| formula | space group | method | r2SCAN electronic dielectric constant | observed |
|---|---|---|---|---|
| langasite-type La<sub>3</sub>Zn<sub>3</sub>Ge<sub>2</sub>SbO<sub>14</sub> | - | DFT-r2SCAN | 3.74 | - |
| BaCaTi2O6 | I4mm | DFT-r2SCAN | 5.00 | - |
| ordered ZnTe<sub>0.5</sub>S<sub>0.5</sub> | I-42d | DFT-r2SCAN | 6.76 | - |
| Cu2CdSiSeS3 | Cm | DFT-r2SCAN | 7.17 | - |
| SrMo<sub>2</sub>O<sub>4</sub>(AsO<sub>4</sub>)<sub>2</sub> | P2<sub>1</sub>/c | DFT-r2SCAN | 3.58 | - |
| stannite-type CuZn<sub>2</sub>InSe<sub>4</sub> | - | DFT-r2SCAN | 8.04 | - |
| MgBe2Te3 | Cc | DFT-r2SCAN | 6.27 | - |
| Ca<sub>3</sub>AlSb<sub>3</sub> | Pnma | DFT-r2SCAN | 10.18 | - |
| Li2Ta4O11 | R-3c | DFT-r2SCAN | 4.68 | - |
| ε-vanadyl phosphate | Cc | DFT-r2SCAN | 4.25 | - |
| tetragonal barium titanate | P4mm | DFT-r2SCAN | 5.45 | electronic permittivity = 5.4 |
| ε-silver vanadium oxide | C2/m | DFT-r2SCAN | 6.59 | - |
| Ba<sub>2</sub>La<sub>2</sub>Se<sub>5</sub> | Cmce | DFT-r2SCAN | 6.42 | - |
| RbLiO | Pnma | DFT-r2SCAN | 2.94 | - |
| ZnBeS2 | R3m | DFT-r2SCAN | 5.19 | - |
| strontium azide | Fddd | DFT-r2SCAN | 2.78 | - |